* gas-phase dissociative electron attachment e⁻ + InMe(tBu) → In(tBu) + CH3⁻: CCSD(T)//ωB97X-D3(BJ) (remark: not checked against measurements) thermochemical onset at 0 K 1.07 eV
* reaction Ru(tmm)(CO)3* → Ru(tmm)(CO)2* + CO* on Ru(0001) precovered with 7.5 H per nm², 1.59 nm² cell, tmm: trimethylenemethane: harmonic transition-state theory on RPBE//rev-vdW-DF2 (remark: an adsorbed state may be short-lived; no saddle, as the path falls straight to the products; may be too fast, as any rise to the separated fragments isn't counted) log₁₀ of the forward rate constant kf (s⁻¹) at 200 °C 12.3, log₁₀ of the forward rate constant kf (s⁻¹) at 300 °C 12.4, log₁₀ of the forward rate constant kf (s⁻¹) at 400 °C 12.4
* IrO + Br⁺ + 2e⁻ channel in the electron ionization of gas-phase IrOBr: PBE0-D3(BJ)//ωB97X-D3(BJ) (remark: not checked against measurements; a ground state's spin is unsure) thermochemical onset at 0 K 15.18 eV
* amorphous Si3N4, surface groups: 4.3 NH2/nm² + 4.3 NH/nm², RuO4 adsorbed on a full inhibitor layer of butylamine (bound by BuNH2 → C4H11N*; 1.7 per nm²), less one molecule per cell,, in-plane cell area 1.16 nm²: transition-state theory on rev-vdW-DF2//r2SCAN+rVV10 (remark: not checked against measurements; a better pose may have been missed; one patch of a glass that a learned potential made; the adsorbed precursor is ionized, so this holds only at about one per cell; the slab has a lower form; with estimated vibrations) Arrhenius activation energy for molecular desorption (250 °C) 0.73 eV, log10 of the molecular desorption rate constant in s⁻¹ at 150 °C 6.7, log10 of the molecular desorption rate constant in s⁻¹ at 250 °C 8.3, log10 of the molecular desorption rate constant in s⁻¹ at 350 °C 9.5
* (221)[1-10] symmetric tilt GB in C11b-structured WSi2: GGA-PBEsol (remark: not checked against measurements) GB energy 1.818 J/m^2
* Cu2O(100) with 5.6 bridging OH per nm² (a model of copper's native oxide), reaction O-H* + Ru(tmm)(CO)3 → O-Ru(CO)3(tmm·H)* (Ru(tmm)(CO)3 = tricarbonyl(trimethylenemethane)ruthenium), 1.43 nm² cell, gas at 10 Pa: transition-state theory on HSE06-D3(BJ)//r2SCAN+rVV10 (remark: r2SCAN+rVV10 missed its lab check on sticking probabilities; the product can fall back, so it assumes a further step that takes 1 s; with estimated vibrations) common logarithm of the net per-site reaction rate in s⁻¹ at 150 °C, competition from other reactions ignored -13.2, common logarithm of the net per-site reaction rate in s⁻¹ at 250 °C, competition from other reactions ignored -13.4, common logarithm of the net per-site reaction rate in s⁻¹ at 350 °C, competition from other reactions ignored -13.4, common logarithm of the net per-site reaction rate in s⁻¹ at 450 °C, competition from other reactions ignored -13.5
* gas-phase ion-pair formation e⁻ + SiH(NHMe) → Si(NHMe)⁺ + H⁻ + e⁻: B2GP-PLYP-D3(BJ)//ωB97X-D3(BJ) (remark: not checked against measurements) thermochemical onset at 0 K 9.20 eV
* aqueous half-reaction [Co(C3H4N2)(H2O)5]³⁺ + e⁻ ⇌ [Co(C3H4N2)(H2O)5]²⁺, ligand, in any protonation state: pyrazole: PBE0-D3(BJ)/SMD//B3LYP-D4 with 12 explicit outer waters (remark: the method's mean absolute error on like measurements is 0.19 V) standard electrode potential vs SHE 1.90 V
* the second transition state in the aqueous cleavage of the Si-Si bond of Si(OH)3-SiH2OH (a cluster model of silicon) by HF, 3 further explicit waters, etchant at 1 mol/L, associative path; at this point: Si-Si breaks: ωB97M-V/SMD//B3LYP-D4 Si-Si Wiberg bond order (bond to the leaving group) 0.29, IAO charge on the central Si atom 1.88 e, net atomic charge of the leaving Si from IAO population analysis 0.23 e
* amorphous indium gallium zinc oxide with an atomic ratio of In:Ga:Zn = 1:4:1, In atom (with a share of the trapped electrons; neighbours O at 2.10, 2.12, 2.16 and 2.35 Å; nearest metal Ga at 2.74 Å; 1.77 Å from the defect) at an O vacancy holding one H (charge -1; as H on metal; the missing O was bonded to 1 In and 2 Ga; nearest metals Ga at 1.7 Å, In at 1.8 Å, Ga at 2.3 Å, Ga at 3.2 Å and Ga at 3.3 Å): HSE06 ΔSCF on r2SCAN geometries (remark: not checked against measurements; a learned potential made the glass; metals trap two of the electrons, and in HSE06 such forms are almost never as stable as charge +1; without the cell's charged background, about 0.2 eV higher per unit of positive charge) In 3d chemical shift in binding energy, referenced to the average of all In sites in the defect-free film -0.56 eV
* an extra Pb atom in fluorosilicate glass (SiOF) with 7% F, charge +1, Fermi level at mid-gap, mean over cells' lowest sites: HSE06 on r2SCAN geometries (remark: not checked against measurements; the glass is a bond-switching model) E_sol (ref. free Pb atom) -1.26 eV
* polar orthorhombic (Pca21) HfO2 with Sc on 6.25% of the cation sites and compensating vacancies on 1.56% of the O sites, (111) epitaxial film, +2% biaxial strain, alloy modeled by one Hf30Sc2O63 SQS: LDA (remark: not checked against measurements) cell length a 5.214 Å, b 5.013 Å, cell length c 5.047 Å
* interstitial F in amorphous In-Ga oxide (In:Ga = 2:1), at a site where it rests at charge -1 as a fluoride ion, with F bonded to Ga at 2.05 Å, In at 2.17 Å, In at 2.59 Å, Fermi level at the conduction band minimum, against ½F2: HISS (remark: a learned potential made the glass; not checked against measurements; one site in one model) formation energy of the defect in the -1 charge state -3.25 eV
* Rh (Fm-3m), coherent twin boundary on (111), under 2% tensile biaxial strain in the plane: r²SCAN (remark: not checked against measurements) fault energy per unit area 97.2 mJ/m²
* Ni(PF3) adsorbate on the Ni/Si-terminated NiSi(111) facet: rev-vdW-DF2 q_ads (Bader) -0.33 e, ΔΦ (after minus before adsorption) at one adsorbate per 1.16 nm² 0.17 eV, highest harmonic vibrational frequency of the adsorbate 826 1/cm
* amorphous In-Ga-Zn oxide (In:Ga:Zn = 1:2:1), O atom (bonded to 1 In and 2 Zn; 2.83 Å from the defect) at an O vacancy holding two H (charge 0; as two H on metals; the missing O was bonded to 1 Ga and 3 Zn; nearest metals Zn at 1.7 Å, Zn at 1.9 Å, Zn at 1.9 Å, Ga at 2.4 Å and In at 3.5 Å): r²SCAN (remark: such values missed their lab check; a learned potential made the glass; includes a lasting rearrangement of the glass) NQCC C_Q for ¹⁷O 3.86 MHz, asymmetry parameter of the nuclear quadrupole interaction 0.43